Calculated properties

Formula, Functional, Distance to the nearest Co atom (at its lowest site) [Å], Height above the clean surface's outermost atom (at its lowest site) [Å], Bader charge (at its lowest site) [e], Magnitude of its Hirshfeld spin moment (at its lowest site) [μB], Energy in the hcp hollow less that in the fcc hollow [eV]
a single Cu adatom on Co(0001) under 1.5% of biaxial compression, RPBE, 2.43, 1.96, 0.02, 0.09, -0.016